DFT results

Ia-3 Lu2O3(110) on Fm-3m Rb2TeCl6(110) by r²SCAN+rVV10 with HSE06 band edges => valence offset (film less substrate) 0.424 eV, conduction offset (film less substrate) 3.07 eV
1L WSe2/VSe2 by r²SCAN+rVV10 with HSE06 band edges (remark: this method failed a lab check: a barrier's change between two contacts, against spectra) => electron barrier 1.49 eV, hole barrier 0.257 eV
perovskite strontium tantalum oxynitride (space group I4/mcm, tetragonal) by r2SCAN => density 8.07 g/cm³, energy above competing phases 48 meV/atom, cohesive energy 6.67 eV/atom
Ca4Au2O9 (space group P-3c1) by r2SCAN => density 5.65 g/cm³, energy above competing phases 185 meV/atom, cohesive energy 4.40 eV/atom